Simulation summary

We ran DFT-r2SCAN on monoclinic Mn₃As₂ (C2/m) and found that its K0 is 66 GPa.
We ran DFT-r2SCAN on orthorhombic LaCo₂GeN (Cmcm) and found that its K0 is 128 GPa.
We ran DFT-r2SCAN on Si2BP (P-4m2) and found that its K0 is 125 GPa.
We ran DFT-r2SCAN on monoclinic MgZn₇O₈ (Cm) and found that its K0 is 146 GPa.
When YSc3O (P21/c) is calculated with DFT-r2SCAN, the K0 is 68 GPa.
We ran DFT-r2SCAN on MnCu7 (Fm-3m) and found that its K0 is 149 GPa.
When orthorhombic Cu₃Mo₂O₉ (Pnma) is calculated with r2SCAN+U+rVV10, the K0 is 57 GPa.
We ran r2SCAN+U on In3CrF6 (R-3) and found that its K0 is 25 GPa.